Computed values

BaIn2O4 (space group P2_1/c), interstitial Cu atom by a hydrogen-like model (on r2SCAN's band mass) (remark: a hydrogen-like estimate) → defect's donor level by DD-RSH-CAM, below the conduction-band bottom 0.01 eV
epsilon-InSe, In on the Se site by the study of a defect in DD-RSH-CAM (with r2SCAN+rVV10's lattice and size correction) → defect's donor level by DD-RSH-CAM, below the conduction-band bottom 0.68 eV, defect's acceptor level by DD-RSH-CAM, above the valence-band top 1.16 eV, defect's deepest level by DD-RSH-CAM, from the nearer band edge 0.68 eV
In4As3P (space group Pmm2), K dopant on an In site by the study of a defect in DD-RSH-CAM (with r2SCAN+rVV10's lattice and size correction) → defect's donor level by DD-RSH-CAM, below the conduction-band bottom 0.52 eV, defect's acceptor level by DD-RSH-CAM, above the valence-band top 0.48 eV, defect's deepest level by DD-RSH-CAM, from the nearer band edge 0.22 eV
M'-YTaO4, Ti dopant on a Ta site by the study of a defect in DD-RSH-CAM (with r2SCAN's lattice and size correction) → defect's donor level by DD-RSH-CAM, below the conduction-band bottom 4.99 eV, defect's acceptor level by DD-RSH-CAM, above the valence-band top 2.22 eV, defect's deepest level by DD-RSH-CAM, from the nearer band edge 2.22 eV